{"formula": "Pt", "sg": "Fm-3m, cubic", "case": "freestanding [100]-oriented nanowire, 0.86 nm in diameter,, 15 atoms per repeat, 300 K, current along the wire", "xc": "GGA-PBEsol", "remark": "not checked against measurements; another spin state competes; very sensitive to the Fermi level", "conductance in the ballistic limit [G₀]": 3.76, "ballistic conductance per unit cross-sectional area [×10¹⁵ S/m²]": 0.506, "specific ballistic conductance (G/A) divided by its bulk value": 0.232, "(σ/τ)/(σ/τ)_bulk at equal constant τ": 0.0621, "majority-spin fraction of the ballistic conductance [%]": 49}
{"formula": "Si DB backed by three N atoms near the interface of Si3N4 with the polar faces of Al0.25Ga0.75N", "case": "5.1 Å into the amorphous Si3N4 from interface 2, the N face, (000-1), of Al0.25Ga0.75N against Si3N4, total charge 0, reaction: Si-H + HF → Si-F + H2", "xc": "HISS", "remark": "one path at one site in one model; not checked against measurements", "barrier for the forward reaction [eV]": 1.88, "reverse reaction barrier [eV]": 0.86, "reaction energy (negative = exothermic) [eV]": 1.01}